Simulation summary

1. amorphous InGaZnO4 generated with a cooling rate of 3 K/ps, Zn atom (neighbours O at 2.01, 2.02, 2.36 and 2.50 Å; H at 1.53 Å; nearest metal Ga at 2.80 Å; 1.53 Å from the defect) at an O vacancy holding two H (charge 0; as two H on metals; the missing O was bonded to 2 In and 1 Ga; nearest metals Ga at 1.9 Å, In at 2.0 Å, In at 2.5 Å, Zn at 3.1 Å and Ga at 3.4 Å): r2SCAN meta-GGA (remark: not checked against measurements; a learned potential made the glass; with the core hole its sign may differ) Zn 1s XPS binding energy shift (initial-state approximation) referenced to the mean of all Zn sites in the defect-free film 0.31 eV, Zn 1s BE shift (initial state only, same atom, defective minus pristine) -0.07 eV
2. amorphous GaZnO_x (Ga/Zn = 1/2), Zn atom (bonded to 4 O; 3.83 Å from the defect) at an O vacancy (charge 0; the missing O was bonded to 2 Ga and 1 Zn; nearest metals Ga at 1.5 Å, Ga at 1.6 Å, Zn at 2.0 Å, Zn at 2.7 Å and Zn at 3.6 Å): r2SCAN meta-GGA (remark: not checked against measurements; a learned potential made the glass; with the core hole its sign may differ) Zn 1s XPS binding energy shift (initial-state approximation) referenced to the mean of all Zn sites in the defect-free film 0.21 eV, Zn 1s BE shift (initial state only, same atom, defective minus pristine) -0.02 eV
3. amorphous indium gallium zinc oxide with an atomic ratio of In:Ga:Zn = 1:3:6, Zn atom (bonded to 4 O; 3.28 Å from the defect) at an O vacancy holding one H (charge +1; as H on metal; the missing O was bonded to 1 Ga and 3 Zn; nearest metals Zn at 1.8 Å, Zn at 1.9 Å, Zn at 2.3 Å, Ga at 2.8 Å and Zn at 3.3 Å): r2SCAN meta-GGA (remark: not checked against measurements; a learned potential made the glass; without the cell's charged background, about 0.2 eV higher per unit of positive charge; with the core hole its sign may differ) Zn 1s XPS binding energy shift (initial-state approximation) referenced to the mean of all Zn sites in the defect-free film -0.01 eV, Zn 1s BE shift (initial state only, same atom, defective minus pristine) 0.08 eV
4. amorphous indium gallium zinc oxide with an atomic ratio of In:Ga:Zn = 1:1:4, Zn atom (bonded to 4 O; 3.31 Å from the defect) at an O vacancy holding two H (charge 0; as two H on metals; the missing O was bonded to 1 Ga and 2 Zn; nearest metals Zn at 1.8 Å, Zn at 1.9 Å, Ga at 2.4 Å, Zn at 3.3 Å and Ga at 3.3 Å): r2SCAN meta-GGA (remark: not checked against measurements; a learned potential made the glass; with the core hole its sign may differ) Zn 1s XPS binding energy shift (initial-state approximation) referenced to the mean of all Zn sites in the defect-free film 0.39 eV, Zn 1s BE shift (initial state only, same atom, defective minus pristine) -0.13 eV